Simulation summary

Task: estimate the PBE result for AgAuCu3Al5 (Cm).
Answer: density of states within about 0.2 eV of the Fermi level 0.226 states/eV per atom